Simulation summary

Within RPBE//rev-vdW-DF2, SiH3OCH(CH2N(CH3)2)(CH3) adsorbed on Ni-terminated δ-Ni2Si(100) (axes b < a < c) (remark: the same calculation in rev-vdW-DF2 missed its lab check on binding energies; some starts fell apart, so it may be short-lived) is found to have a harmonic free energy of adsorption at 10 Pa (200 °C) of 0.03 eV, a harmonic free energy of adsorption at 10 Pa (300 °C) of 0.34 eV and a harmonic free energy of adsorption at 10 Pa (400 °C) of 0.65 eV. CH2NH on Al/Rh-terminated RhAl(110) was studied in rev-vdW-DF2 (remark: this method missed its lab check on binding energies), where its harmonic free energy of adsorption at 10 Pa (200 °C) equals -0.03 eV, its harmonic free energy of adsorption at 10 Pa (300 °C) equals 0.24 eV and its harmonic free energy of adsorption at 10 Pa (400 °C) equals 0.51 eV. Within optB88-vdW//rev-vdW-DF2, Mo(321) with adsorbed MoO2Br2 (remark: the same calculation in rev-vdW-DF2 missed its lab check on binding energies; some starts fell apart, so it may be short-lived) is found to have a harmonic free energy of adsorption at 10 Pa (200 °C) of -4.95 eV, a harmonic free energy of adsorption at 10 Pa (300 °C) of -4.66 eV and a harmonic free energy of adsorption at 10 Pa (400 °C) of -4.38 eV. SiBr2 on Si-terminated tetragonal MoSi2(112) was studied in r2SCAN+rVV10//rev-vdW-DF2 (remark: the same calculation in rev-vdW-DF2 missed its lab check on binding energies), where its harmonic free energy of adsorption at 10 Pa (200 °C) equals -1.22 eV, its harmonic free energy of adsorption at 10 Pa (300 °C) equals -0.96 eV and its harmonic free energy of adsorption at 10 Pa (400 °C) equals -0.69 eV. Ru(tmm)(CO)3 adsorbed on Al-terminated RuAl(100) (tmm: trimethylenemethane) was studied in optB88-vdW//rev-vdW-DF2 (remark: the same calculation in rev-vdW-DF2 missed its lab check on binding energies), where its harmonic free energy of adsorption at 10 Pa (200 °C) equals -0.35 eV, its harmonic free energy of adsorption at 10 Pa (300 °C) equals -0.07 eV and its harmonic free energy of adsorption at 10 Pa (400 °C) equals 0.21 eV. Within RPBE//rev-vdW-DF2, AlH(CH3)Br on Al-terminated γ-TiAl(110) (remark: the same calculation in rev-vdW-DF2 missed its lab check on binding energies; some starts fell apart, so it may be short-lived) is found to have a harmonic free energy of adsorption at 10 Pa (200 °C) of 0.15 eV, a harmonic free energy of adsorption at 10 Pa (300 °C) of 0.42 eV and a harmonic free energy of adsorption at 10 Pa (400 °C) of 0.69 eV. atomic I adsorbed on Ni/Si-terminated NiSi(010) (axes b < a < c) was studied in r2SCAN+rVV10//rev-vdW-DF2 (remark: the same calculation in rev-vdW-DF2 missed its lab check on binding energies), where its harmonic free energy of adsorption at 10 Pa (200 °C) equals -1.84 eV, its harmonic free energy of adsorption at 10 Pa (300 °C) equals -1.63 eV and its harmonic free energy of adsorption at 10 Pa (400 °C) equals -1.43 eV. Ru(10-11) with adsorbed SiH4 was studied in optB88-vdW//rev-vdW-DF2 (remark: the same calculation in rev-vdW-DF2 missed its lab check on binding energies; some starts fell apart, so it may be short-lived), where its harmonic free energy of adsorption at 10 Pa (200 °C) equals -1.11 eV, its harmonic free energy of adsorption at 10 Pa (300 °C) equals -0.90 eV and its harmonic free energy of adsorption at 10 Pa (400 °C) equals -0.70 eV.